Calculated properties

- HfSSe in P3m1: GW (G0W0@LDA) computed electronic band gap 1.13 eV
- AlGaIn2S6 in P-6m2, at 1.5 GPa: HSE06@PBE computed electronic band gap 1.15 eV